Computed values

LDA predicts that LaCoIn6 in P4/mmm, no. 123 has a density of states within about 0.2 eV of the Fermi level of 0.454 states/eV per atom.

LAK gives Nb2VSiGe5 in C2, no. 5 a density of states within about 0.2 eV of the Fermi level of 0.415 states/eV per atom.

LDA predicts that LuCoIr4 in Cmmm, no. 65 (pressurized to 10 GPa) has a density of states within about 0.2 eV of the Fermi level of 1.276 states/eV per atom.

HSE06 predicts that TaAg5Zn4 in P4/mmm, no. 123 has a density of states within about 0.2 eV of the Fermi level of 0.303 states/eV per atom.

LDA (VWN) predicts that Nb3S2 in I4/mmm, no. 139 has a density of states within about 0.2 eV of the Fermi level of 0.500 states/eV per atom.

SCAN gives Sc3CoPt2 in P4/mmm, no. 123 (under biaxial strain of -0.75% in the (001) plane) a density of states within about 0.2 eV of the Fermi level of 0.409 states/eV per atom.

GGA-PBEsol predicts that AuPd2CuSn2 in P3m1, no. 156 (+0.5% [1-100] uniaxial strain) has a density of states within about 0.2 eV of the Fermi level of 0.320 states/eV per atom, an energy relative to the unstrained cell of 0.099 meV/atom and a uniaxial stress, positive in tension of 0.228 GPa.

HSE06 gives Au3Cu2 in R-3m, no. 166 a density of states within about 0.2 eV of the Fermi level of 0.237 states/eV per atom.

GGA-PBEsol predicts that Ni3AgIn4 in Im-3m, no. 229 (sheared by +0.75% between the [001] and [110] axes) has a density of states within about 0.2 eV of the Fermi level of 0.377 states/eV per atom, an energy relative to the unstrained cell of 0.122 meV/atom and a shear stress of 0.366 GPa.

HSE06 gives Ti4GaC2O in P-6m2, no. 187 a density of states within about 0.2 eV of the Fermi level of 0.277 states/eV per atom, a shear modulus (Hill average) of 145.6 GPa, a Young's modulus (Hill average) of 348.4 GPa, an elastic constant C11 of 411.4 GPa, an elastic constant C12 of 84.17 GPa and an elastic constant C13 of 88.17 GPa.

r²SCAN gives VMn2GaO6 in R3, no. 146 (under biaxial strain of -0.8% in the (0001) plane) a density of states within about 0.2 eV of the Fermi level of 0.235 states/eV per atom, a spin polarisation near the Fermi level of 100 %, a largest spin moment on one atom of 4.129 μB, an energy relative to the unstrained cell of 1.635 meV/atom and a mean in-plane stress, positive in tension of -3.068 GPa.

HSE06 gives HfCrCN in P3m1, no. 156 (remark: not the ground state) a density of states within about 0.2 eV of the Fermi level of 0.094 states/eV per atom, a spin polarisation near the Fermi level of 13.30 % and a largest spin moment on one atom of 2.759 μB.

r²SCAN predicts that Cs2NaSmCl6 in Fm-3m, no. 225 (pressurized to 6 GPa) has a density of states within about 0.2 eV of the Fermi level of 0.810 states/eV per atom, a spin polarisation near the Fermi level of 100 % and a largest spin moment on one atom of 4.958 μB.

LDA gives B11 TiAu in P4/nmm (+1% biaxial strain in the (001) plane) a density of states within about 0.2 eV of the Fermi level of 0.548 states/eV per atom, a mean Fermi velocity of 3.828 10⁵ m/s, an energy relative to the unstrained cell of 2.011 meV/atom and a mean in-plane stress, positive in tension of 1.997 GPa.

GGA-PBEsol gives RuCu3Al in I4mm (on the lattice of CoCu3Al) a density of states within about 0.2 eV of the Fermi level of 0.687 states/eV per atom.

r²SCAN gives Co4IrRhSi2 in P-4m2, no. 115 (remark: doubtful: it relaxed to a cell whose proportions differ from the given one's by over 8%) a density of states within about 0.2 eV of the Fermi level of 0.564 states/eV per atom, a spin polarisation near the Fermi level of -29.61 % and a largest spin moment on one atom of 1.735 μB.

GAM predicts that Nb4VCo5 in P4/mmm, no. 123 has a density of states within about 0.2 eV of the Fermi level of 1.280 states/eV per atom.

GGA-PBEsol predicts that ScNiBi2 in P4/nmm, no. 129 has a density of states within about 0.2 eV of the Fermi level of 0.635 states/eV per atom.

GGA-PBEsol predicts that In3Se2S in Immm (on the lattice of Sc3Se2S) has a density of states within about 0.2 eV of the Fermi level of 0.361 states/eV per atom.

LDA predicts that La2GaAl2Ge in P-6m2 has a density of states within about 0.2 eV of the Fermi level of 0.459 states/eV per atom.

LDA gives V6WMo in P4/mmm, no. 123 a density of states within about 0.2 eV of the Fermi level of 1.435 states/eV per atom.

GGA-PBEsol gives TiBi2FeO6 in R-3, no. 148 a density of states within about 0.2 eV of the Fermi level of 0.382 states/eV per atom, a spin polarisation near the Fermi level of -99.72 % and a largest spin moment on one atom of 3.572 μB.

LDA gives TiAgZn6 in P4/mmm a density of states within about 0.2 eV of the Fermi level of 0.373 states/eV per atom.

rev-vdW-DF2 predicts that MoSTe in P3m1, no. 156 has a density of states within about 0.2 eV of the Fermi level of 0.395 states/eV per atom.